DFT (PBEsol) predicts that orthorhombic MgTm₅CaS₈ in Immm has a Hubbard-I f-to-conduction-band excitation energy of 5.8 eV.